Computed values

## CdS<sub>2</sub>Zn (space group P-4m2, #115), +1.2% biaxial strain parallel to (001)
GGA-PBEsol results
strain normal to the (001) plane: -1.615 %

## InBN2 (space group P-4m2), -1% biaxial strain in the (001) plane
GGA-PBEsol results
strain normal to the (001) plane: 0.711 %

## D022 titanium trialuminide (space group I4/mmm, #139), +1.5% biaxial strain parallel to (001)
GGA-PBEsol results
strain normal to the (001) plane: -0.624 %

## lithium carbodiimide (space group I4/mmm, #139), +3% biaxial strain parallel to (001)
GGA-PBEsol results
strain normal to the (001) plane: -1.946 %

## Cd<sub>2</sub>STe (space group P-4m2, #115), -0.75% biaxial strain parallel to (001)
GGA-PBEsol results
strain normal to the (001) plane: 1.074 %

## AlAs<sub>2</sub>Ga<sub>2</sub>N (space group I-4m2, #119), +2% biaxial strain parallel to (001)
GGA-PBEsol results
strain normal to the (001) plane: -2.141 %

## rutile stannic oxide, -3% biaxial strain parallel to (001)
GGA-PBEsol results
strain normal to the (001) plane: 2.410 %

## MoSi2-type Ti2Pd (space group I4/mmm), -1.5% biaxial strain in the (001) plane
GGA-PBEsol results
strain normal to the (001) plane: 2.227 %

## AlNaSi (space group P4/nmm, #129), -2% biaxial strain parallel to (001)
GGA-PBEsol results
strain normal to the (001) plane: 1.174 %

## cubic sodium selenoantimonate (space group I-43m, #217), +1% biaxial strain parallel to (001)
r²SCAN results
remark: doubtful
strain normal to the (001) plane: -1.024 %

## Al<sub>2</sub>As<sub>2</sub>InP (space group I-4m2, #119), +1.5% biaxial strain parallel to (001)
GGA-PBEsol results
strain normal to the (001) plane: -1.679 %

## AlGaP<sub>2</sub> (space group P-4m2, #115), +1% biaxial strain parallel to (001)
GGA-PBEsol results
remark: doubtful
strain normal to the (001) plane: -0.986 %

## CdMgS<sub>2</sub> (space group P-4m2, #115), +2% biaxial strain parallel to (001)
GGA-PBEsol results
strain normal to the (001) plane: -3.146 %

## α-diplatinum silicide, -1.5% biaxial strain parallel to (001)
GGA-PBEsol results
strain normal to the (001) plane: 1.775 %

## Pb<sub>2</sub>S<sub>2</sub>SeSn (space group I4/mmm, #139), +0.75% biaxial strain parallel to (001)
GGA-PBEsol results
strain normal to the (001) plane: -0.148 %

## anatase (titania), +1% biaxial strain parallel to (001)
GGA-PBEsol results
strain normal to the (001) plane: -1.460 %

## B11 AgTi (space group P4/nmm, #129), +3% biaxial strain parallel to (001)
GGA-PBEsol results
strain normal to the (001) plane: -3.689 %

## As<sub>2</sub>BGa (space group P-4m2, #115), +2.4% biaxial strain parallel to (001)
r²SCAN results
strain normal to the (001) plane: -1.535 %

## lithium calcium germanate (space group I-42m, #121), +1.5% biaxial strain parallel to (001)
GGA-PBEsol results
strain normal to the (001) plane: -2.048 %

## H<sub>4</sub>Na<sub>2</sub>Pt (space group I4/mmm, #139), +1% biaxial strain parallel to (001)
GGA-PBEsol results
strain normal to the (001) plane: -0.536 %

## AsB<sub>2</sub>Sb (space group P-4m2, #115), -2.25% biaxial strain parallel to (001)
GGA-PBEsol results
strain normal to the (001) plane: 1.290 %

## B3N2As (space group I-4m2), +0.8% biaxial strain in the (001) plane
GGA-PBEsol results
strain normal to the (001) plane: -0.420 %

## Al<sub>2</sub>AsInP<sub>2</sub> (space group I-4m2, #119), +3% biaxial strain parallel to (001)
GGA-PBEsol results
strain normal to the (001) plane: -3.317 %

## tetragonal germanium oxide, +1.5% biaxial strain parallel to (001)
GGA-PBEsol results
strain normal to the (001) plane: -0.883 %